* amorphous Ga-Zn mixed oxide with a molar Ga-to-Zn ratio of 1:1, Zn atom (bonded to 4 O at 1.92 to 1.99 Å), defect-free, quenched sample 5: r2SCAN meta-GGA (remark: such values missed their lab check; a learned potential made the glass) C_Q(⁶⁷Zn) 20.2 MHz, η_Q 0.81